r2SCAN gives a neutral Sr vacancy defect in tetragonal Ir$_{4}$Sn$_{3}$Sr$_{2}$Zn in P$\bar{4}$m2 (30-atom cell) a density of states N(E) averaged over approximately E$_{F}$ ± 0.4 eV of 0.386 states/eV per atom. r2SCAN predicts that orthorhombic Au$_{2}$Bi$_{2}$O$_{2}$SSe in Imma has an average distance between Se and its 2 nearest neighbours of 2.496 Å. r2SCAN gives a La dopant on a Ca site in tetragonal AlCa$_{2}$Zn$_{7}$ in P$\bar{4}$m2 (1 in 8) a density of states N(E) averaged over approximately E$_{F}$ ± 0.4 eV of 0.415 states/eV per atom. PET-OMat-S (machine-learned potential) gives an Au dopant on a Ni site in tetragonal HfNiP$_{2}$ in P4/nmm (1 in 8) a ΔE$_{sub}$ of 2.2 eV. PBEsol gives tetragonal Al$_{2}$Co$_{2}$IrPtTi$_{2}$ in P$\bar{4}$m2 a degree of spin polarisation around E$_{F}$ of 15.32 % and a maximum spin magnetic moment on a single atom of 1.078 μB. HISS gives a (010)-oriented surface of orthorhombic Au$_{5}$Cu$_{6}$Ni in Cmmm (17.5 Å film) a calculated band gap E$_{g}$ of 0.0 eV. PBEsol predicts that a neutral Sc antisite on the Ba site in tetragonal BaPSc in P4/nmm (24-atom cell, from the pure elements) has a defect formation enthalpy ΔH$_{f}$ of 1.1 eV. HSE06 gives a Fe dopant on a Sb site (site 2 of 2) in rhombohedral GeSb$_{2}$Te$_{4}$ in R3m (1 in 8) (remark: doubtful: the moment doesn't fit the electron count, so bands are partly filled on this k-mesh) a calculated width of the largest electronic gap close to E$_{F}$ of 0.418 eV, a calculated energy separation between the highest filled and lowest empty states of 0.000 eV, a total spin moment m$_{s}$ of the cell of 3.5 μB and a maximum spin magnetic moment on a single atom of 3.494 μB. LDA (VWN) gives rhombohedral NbTa in R$\bar{3}$m (remark: doubtful: it includes the strain energy of another functional's geometry) an enthalpy of mixing ΔH$_{mix}$ with respect to pure Fd$\bar{3}$m niobium and Fd$\bar{3}$m tantalum of -21.06 meV atom⁻¹. PBEsol gives a neutral O interstitial in Rb4AuBr3 in Cmmm (32-atom cell, from the pure elements) a defect formation enthalpy ΔH$_{f}$ of -1.2 eV. PBEsol predicts that tetragonal Bi$_{2}$CdSn in I$\bar{4}$2d has a compression modulus of 37 GPa. r2SCAN predicts that a (11$\bar{2}$0)-oriented surface of rhombohedral InRhSrZn in R3m (6.6 Å film) has a density of states N(E) averaged over approximately E$_{F}$ ± 0.2 eV of 0.611 states/eV per atom. HSE06 gives a Co dopant on a Ni site (site 3 of 3) in hexagonal CrNi$_{7}$ in P$\bar{6}$m2 (1 in 21) (remark: doubtful: the cell isn't fully relaxed) a density of states N(E) averaged over approximately E$_{F}$ ± 0.4 eV of 0.322 states/eV per atom, a degree of spin polarisation around E$_{F}$ of -1.64 %, a total spin moment m$_{s}$ of the cell of 30.83 μB and a maximum spin magnetic moment on a single atom of 3.530 μB. PBEsol predicts that a (100)-oriented surface of monoclinic Ag$_{3}$Au$_{8}$ in C2/m (8.8 Å film) has a density of states N(E) averaged over approximately E$_{F}$ ± 0.2 eV of 0.299 states/eV per atom. HSE06 gives tetragonal Ag$_{3}$Ga$_{4}$InS$_{8}$ in P4/m a calculated band gap E$_{g}$ of 1.0 eV. LDA gives the (100) surface of KNa2P in Pmmn (14.7 Å film) an ionization energy of 3.4 eV.